Computed values

Calculations on rhombohedral germanium telluride (+2.25% (0001) biaxial strain) with GGA-PBE yield a lowest ω_opt(Γ) (< 0 if imaginary) of 64.80 cm⁻¹. Calculations on WCrS2Se2 (P3m1) with LDA (remark: doubtful: it includes the strain energy of another functional's geometry) yield a ΔHf of -0.73 eV/atom. Calculations on MnFeNi2 (Pmmm) (-3.6% uniaxial strain along [001]) with RPBE yield a magnetic moment of 1.78 μ_B/atom. With SevenNet-l3i5 (machine-learned potential), we obtain for triclinic ordered Hf0.25Zr0.75O2 (P1, triclinic) a bulk modulus of 180 GPa.